formula & symmetry & case & functional & V/N [Å³/atom] \\
\hline
Ba$_2$CN$_2$BrI & Cm, No. 8 & - & r2SCAN & 29.3 \\
LaYCo & Immm, No. 71 & P = 4 GPa & r2SCAN & 24.0 \\
YNi$_4$Si & Cmmm, No. 65 & - & MS1 & 13.3 \\
TiRh7 & Fm-3m & - & GFN1-xTB (tight binding) & 14.2 \\